Computed values

PET-OMAD-S (machine-learned potential) run on WMo in Pmm2, No. 25, under uniaxial strain of +2.4% in the [010] direction finished: strain energy = 7.482 meV atom⁻¹, σ_uniaxial (tensile > 0) = 6.437 GPa